Computed values

We ran v2-sregTM on MgRhZn in Amm2 (+3% biaxial strain in the (100) plane) and found that its DOS near E_F (about ±0.2 eV) is 0.260 states/eV per atom.